{"compound": "α-cristobalite SiO2(101) with 4.9 single silanols per nm²", "system": "band of the Si-O stretch of O bonded to Hf and Si (mixed with the bend of OH bonded to Hf and Si; one mode per cell) at the reacting site after the step O-HfCl2(OH)* + H2O → O-HfCl(OH)2* + HCl (earlier: HfCl4 binds at O-H and loses Cl as HCl, then H2O replaces the grafted group's Cl with OH, releasing HCl), 1.6 nm² cell", "method": "GGA-PBEsol", "remark": "not checked against measurements; the product may have lower forms; rough, from few k-points", "sum of the two in-plane components of the infrared intensity per cell [km/mol]": 400}